- BeGdKSe3 (Cmcm): hybrid DFT (HSE06) calculated band-gap energy 2.9 eV
- GaNi3Y4 (Pmm2): DFT (r2SCAN) CIELAB lightness L* 79, a* coordinate in CIELAB color space 1, b* value 2, chroma (C*ab) 2
- Rb2CaSe2O6 (R-3m): DFT (r2SCAN) mean net atomic charge of Rb from Bader analysis 0.88 e, mean net atomic charge of Ca from Bader analysis 1.63 e, mean net atomic charge of Se from Bader analysis 1.96 e, mean net atomic charge of O from Bader analysis -1.22 e
- Ca2AgZn7 (P-4m2): DFT (r2SCAN) shortest Zn–Zn bond length 2.47 Å, minimum silver–zinc bond distance d_min 2.60 Å, minimum calcium–zinc bond distance d_min 3.18 Å
- Zn3HfSc2 (P4/mmm): DFT (r2SCAN) B0 94 GPa
- PtF5 (C2/c): r²SCAN+rVV10 second-order elastic constant C46 1.2 GPa
- Sn6Ti10B (P-31m): DFT (r2SCAN) density of states at the Fermi energy including spin-orbit interaction 0.73 per eV per atom
- Sc2Te3 (P21/m): r²SCAN+rVV10 effective mass of electrons 0.70 m₀